Simulation summary

The vacancy–vacancy complex (V_O–V_O) in theta-Al₂O₃ (charge -1, spin 1/2, on the O site with 3 Al at a mean 1.83 Å and the O site with 3 Al at a mean 1.79 Å, about C1 symmetry, nucleus: Al with 4 O at 1.89 to 2.07 Å, with the most spin) was studied in HSE06, where its e²qQ/h of ²⁷Al equals -9.32 MHz, its ηQ equals 0.76, its ∫(ρ↑ − ρ↓) dV over the atom's Voronoi cell equals 0.215 electrons, its PAW-sphere s spin population of the atom equals 0.080 electrons, its local p-channel spin population (PAW-sphere projection) equals 0.038 electrons and its d-projected spin magnetization within the atom's PAW sphere equals 0.003 electrons.